hafnium monocarbide (Fm-3m), zinc interstitial migration / DFT (r2SCAN) / Bader charge of Zn (at the transition state): 0.31 e / magnetic moment of Zn (at the transition state): 0 μB / relaxation volume (at the transition state): 20.0 Å³ / shortest Zn-C distance (at the transition state): 1.85 Å / shortest Zn-Hf distance (at the transition state): 2.20 Å